Q: What does LDA give for Bi$_2$S$_2$Se (R$\bar{3}$m, #166)?
A: The hole mass (harmonic mean over directions) is 0.732 m_e.

Q: What does PBEsol give for AlInSbBi (Pmm2, #25) (under biaxial strain of -2.4% in the (010) plane) (remark: without LO-TO splitting)?
A: The highest zone-center phonon is 301 cm-1.